DFT results

cubic Hg2CuSn [Fm-3m, cubic], constrained to the Rh2CuSn lattice by DFT (PBEsol) => computed VBM–CBM gap 0.00 eV